* amorphous 1:4:1 indium-gallium-zinc oxide, O atom (bonded to 2 Ga and 1 Zn; 3.55 Å from the defect) at interstitial H (charge -1; as a hydroxyl; nearest metals Zn at 2.4 Å, Ga at 2.4 Å, Ga at 2.4 Å, Ga at 2.5 Å and Ga at 2.7 Å): LAK on r2SCAN geometries (remark: such values missed their lab check; a learned potential made the glass; metals trap two of the electrons, and in HSE06 such forms are almost never as stable as charge +1; includes a lasting rearrangement of the glass) quadrupole coupling C_Q of ¹⁷O 3.91 MHz